Simulation summary

Q: What does MACE-MPA-0 (machine-learned potential) give for NbGe2 (space group I4/mmm, #139)?
A: The mean atomic volume is 16.7 Å3/atom.

Task: estimate the r²SCAN+D3(BJ)-ATM result for ordered Cs0.5K0.5CdAs0.25P0.75 (space group Cm, #8).
Answer: electron effective mass 0.07 m₀